At the r2SCAN with spin–orbit coupling level, Ba4Sb2SiS11 (#36) shows a band gap Eg including spin-orbit coupling (r2SCAN) of 1.81 eV.